{"formula": "Pca2_1 Hf0.5Zr0.5O2(111) ferroelectric capacitor with Rh(111) electrodes under short-circuit boundary conditions", "case": "6 cation planes thick, ordered alloy, fcc Rh strained to fit the film, abrupt single-domain model, polarization counted from cubic fluorite, with 1/2 H added for each outermost cation at its top interface, polarized toward the top interface, planes counted from the interface that the polarization points away from", "xc": "r2SCAN+rVV10", "remark": "not checked against measurements", "out-of-plane polar displacement of cations relative to anions in cation layer 1 [Å]": 0.15, "out-of-plane polar displacement of cations relative to anions in cation layer 2 [Å]": 0.18, "out-of-plane polar displacement of cations relative to anions in cation layer 3 [Å]": 0.18, "out-of-plane polar displacement of cations relative to anions in cation layer 4 [Å]": 0.18, "out-of-plane polar displacement of cations relative to anions in cation layer 5 [Å]": 0.17, "out-of-plane polar displacement of cations relative to anions in cation layer 6 [Å]": 0.23}